First-principles data

## triclinic In$_{2}$O(PO$_{4}$) in P$\bar{1}$, (0 1 $\bar{1}$) face, outermost layer O, subsurface O
r²SCAN results
directionally averaged tensile surface stress: 0.1 N/m

## cubic Ga$_{8}$As$_{7}$P in F$\bar{4}$3m, P self-interstitial (P$_\text{i}$)
r2SCAN with HSE06 band edges results
FWHM at 300 K of the luminescence from hole capture by a centre of charge -1: 0.27 eV

## (1 1 $\bar{1}$) monoclinic Ba$_{2}$LaBiO$_{6}$ surface in C2/m, outermost layer O, subsurface 2 Ba, from the bulk band edges
HSE results
electron affinity: 1.44 eV

## (0001) hexagonal CaZnGe surface in P$\bar{6}$m2, outermost layer a half layer of Ca, subsurface ZnGe
r²SCAN results
work function φ: 1.62 eV

## (1 0 3) tetragonal BaMn$_{2}$Bi$_{2}$ surface in I4/mmm, outermost layer Mn, subsurface Bi, from the bulk band edges
r2SCAN+rVV10 results
VBM depth below vacuum: 3.81 eV

## bulk 2H-MoS$_{2}$, C diffusing interstitially, neutral
RPA+ on HSE06's orbitals results
remark: The program warned of gap_may_close; this method missed its lab check
ΔE$_{m}$ for migration in the (0 0 1) plane: 2.07 eV

## triclinic CuP$_{4}$S$_{3}$Br in P$\bar{1}$
r2SCAN+rVV10 results
monolayer thickness t (top to bottom atomic plane): 16.09 Å
center-to-center distance between adjacent layers in the bulk: 15.08 Å
nearest atom-pair distance across the interlayer gap: 3.52 Å

## CsNiCl3-type CsCdBr$_{3}$, Cd self-interstitial (Cd$_\text{i}$)
r2SCAN+rVV10 with HSE06 band edges results
remark: further charges may be stable
(2+/1+) CTL above the VBM: 2.32 eV
(2+/1+) CTL below the CBM: 1.80 eV
(1+/0) CTL above the VBM: 2.64 eV
(1+/0) CTL below the CBM: 1.48 eV